formula	space group	system	theory	remark	result
cesium hexafluoroniobate(V)	R-3m, No. 166	-	r²SCAN	-	lowest optical phonon at the zone centre (negative if imaginary) 21.65 cm⁻¹; mean electronic relative permittivity 2.103; long-wavelength refractive index (mean over directions) 1.450; birefringence (extraordinary less ordinary index) 0.007
magnesium wolframate	Cmcm, No. 63	-	optPBE-vdW	-	lowest optical phonon at the zone centre (negative if imaginary) 90.68 cm⁻¹
fluorite-type barium dibromide	Fm-3m, No. 225	-	HSE06	-	lowest optical phonon at the zone centre (negative if imaginary) 90.14 cm⁻¹
bismuth oxytelluride	I4/mmm, No. 139	-0.8% equibiaxial strain in (110)	PBEsol	-	lowest optical phonon at the zone centre (negative if imaginary) 54.09 cm⁻¹
Cd3HgS3Te	R3m	-	HSE06	-	lowest optical phonon at the zone centre (negative if imaginary) 31.98 cm⁻¹
Ca2Rh3Cu	R-3m	-	PET-OMat-S (machine-learned potential)	-	lowest optical phonon at the zone centre (negative if imaginary) 95.89 cm⁻¹
GdRu2	Fd-3m, No. 227	-	MACE-MPA-0 (machine-learned potential)	not the ground state	lowest optical phonon at the zone centre (negative if imaginary) 69.57 cm⁻¹
EuAgSF	P4/nmm, No. 129	-	r²SCAN	-	lowest optical phonon at the zone centre (negative if imaginary) 36.40 cm⁻¹